PET-OMat-S (machine-learned potential) gives Y2Cu2Te (space group P-6m2) a bulk modulus of 69 GPa.
PET-OMat-S (machine-learned potential) gives Mg4SnSiO8 (space group F-43m) a lattice thermal conductivity at 300 K, averaged over x, y and z of 9.446 W/(m·K) and a directionally averaged lattice thermal conductivity at 300 K without isotope scattering of 9.622 W/(m·K).
HISS predicts that zinc-blende AlP (space group F-43m) has a computed E_g^dir of 4.747 eV. In experiments on it, the smallest direct gap is 3.6 eV (298 K, at zone centre).
rev-vdW-DF2 predicts that W6GeSi (space group Pm-3) has an E_form of 0.05 eV atom⁻¹.
PET-OMat-S (machine-learned potential) gives In4N3As (space group P3m1) (uniaxial [0001] strain of -3.6%) an average volume per atom of 18.6 Å³ per atom.
GGA-PBEsol predicts that BaCaAgAu2 (space group I-4m2) has a bulk modulus of 52 GPa.
HSEsol+SOC gives SrSF (space group C2/m) a bulk modulus of 52 GPa.
mBEEF gives YV2Ge2 (space group I4/mmm) an E_form of -0.60 eV atom⁻¹.
r²SCAN predicts that Cr3MnGa2 (space group P4mm) has a unit-cell parameter a of 2.912 Å, a c-axis length of 8.507 Å, a volumetric mass density of 8.063 g/cm³ and an average nearest-neighbor distance ⟨d_NN⟩ of 2.431 Å.
HISS gives Mn2N (dimanganese nitride) (space group P63/mmc) (under 2 GPa pressure) a DOS near E_F (about ±0.2 eV) of 0.303 states/eV per atom.
MACE-MPA-0 (machine-learned potential) predicts that ZnTl2SnAs4 (space group I-42m) (constrained to the ZnTl2SnP4 lattice) has a min. optical phonon freq. at Γ (imag. as negative) of 14.28 cm^-1.
OFR2 gives Na3AgI3Br (space group Pm-3m) (remark: doubtful) a harmonic average of the effective mass of holes over crystal directions of 0.461 m0.
PET-OMat-S (machine-learned potential) gives ordered Mg0.5Cd0.5O (space group R-3m) ((0001) plane strained biaxially by -1%) an average volume per atom of 11.5 Å³ per atom.
rMS-RPBEl gives Mg2Y3Hf (space group P4/mmm) a computed E_g of 0.00 eV.
GGA-PBEsol gives Ta3TiRh4 (space group I4/mmm) (remark: without LO-TO splitting) a highest phonon wavenumber at q = 0 (without LO–TO splitting) of 257 cm^-1.
GGA-PBEsol gives ordered Cd0.25Zn0.75Se (space group R3m) ((11-20) plane strained biaxially by +2.4%) (remark: without LO-TO splitting) a highest phonon wavenumber at q = 0 (without LO–TO splitting) of 223 cm^-1.